Simulation summary

compound, symmetry, case, theory, computed smallest direct gap [eV], expt.
2H-SiC, P63mc, "+2.4% uniaxial strain along [0001], other dimensions held", PBE0@PBE, 5.873, "unstrained SiC (3C, F-43m): smallest direct gap = 6.0 eV (298 K)"